Simulation summary

When rhombohedral Cs$_3$Rb$_2$AuSbAs in R3m is calculated with HSE, the volume is 41 Å³ per atom.